Computed values

crystal & case & method & remark & result \\
\hline
freestanding (100)-oriented antipolar Pbca ZrO2 thin film with a thickness of 2 cation layers & Miller indices referred to a 10.1 × 5.3 × 5.1 Å cell, clean surface & r²SCAN+rVV10 & the same calculation in HSE06 missed its lab check; the k-mesh can miss a band edge & bulk-referenced ionization potential (average of the two surfaces) 7.29 eV \\
clean Ru(0001) surface & reaction HfCl4 → HfCl3* + Cl* at a full inhibitor layer of 2,2,6,6-tetramethyl-3,5-heptanedione (enol) (bound by Hthd → C11H19O2* + ½ H2; 1.9 per nm²), supercell area of 1.57 nm² & r²SCAN+rVV10 & not checked against measurements; a higher saddle may lie on the way; other bonds change too; the inhibitors move aside, over an unknown barrier & transition-state energy referenced to the reactants at infinite separation -2.15 eV; change in transition-state energy on inhibition, inhibited minus uninhibited, most favourable site on each surface 0.67 eV \\
α-quartz silica & C_Si-C_O complex, charge 0, atom: C with 2 O at 1.33 to 1.34 Å and 1 C at 1.36 Å, part of the defect & HSE06 ΔSCF on r²SCAN geometries & such values missed their lab check & C 1s binding energy minus that of carbon substituting for silicon in charge state 0 -4.24 eV \\
Al solute at the fcc Rh Σ3 (112)[1-10] STGB & Rh-site substitution, solute areal density 1.41 nm⁻² & r²SCAN + Landauer transport & this method missed its lab check on pure metals' clean boundaries; may not be converged & ΔγGB (specific resistance change from the clean GB) 0.064 fΩ m²; resistance–area product (RA) 0.431 fΩ m²; mean electron reflectivity 49.9 %; Landauer–Büttiker conductance per unit area 1.158 ×10¹⁵ S/m² \\
amorphous InGaZnO4 generated with a cooling rate of 3 K/ps & Ga atom (bonded to 5 O; 3.58 Å from the defect) at an O vacancy (charge 0; the missing O was bonded to 3 In; nearest metals In at 1.7 Å, In at 2.1 Å, In at 2.4 Å, Ga at 2.9 Å and Ga at 3.5 Å) & DFT-r2SCAN & not checked against measurements; a learned potential made the glass; with the core hole its sign may differ & initial-state ΔBE(Ga 1s) vs. the Ga mean in the defect-free film 0.00 eV; defect-induced initial-state shift in the Ga 1s binding energy of the same atom 0.05 eV \\
the gas-phase reaction Al(dmap)(CH3)2 → Al(CH3N(CH3)CHCH(CH3)O)(CH3) + CH4 & dmap: 1-dimethylamino-2-propoxide & ωB97M(2)//PBE0-D3(BJ) & the same calculation in ωB97M-V missed its lab check on main-group barriers & enthalpy of activation at 298 K for a single step 265.7 kJ/mol \\
am-HfO2 with a surface F concentration of 6.7 at./nm² & C atom (bonded to 2 C and N) of intact adsorbed aniline, adsorbed at a surface density of 0.84 × 10¹⁴ per cm² & HSE06 ΔSCF on r²SCAN+rVV10 geometries & its lab check passed, but had no case like this; one small patch, and a learned potential made the glass; the surface is metastable, as it has a lower form & C 1s binding energy (referenced to the vacuum level of the adsorbate-free surface, calibrated to one measured line) 292.17 eV \\
H-terminated Si(100)-(2×1), one H per dimer atom, with 0.8 HF per nm² adsorbed & reaction HF(g) → HF(surface, split or whole), cell area 1.18 nm² & r²SCAN+rVV10 & this method missed its lab check on metals; a rebuilt layer, which a real surface needn't reach & avg. reaction energy, zero to current coverage -1.25 eV \\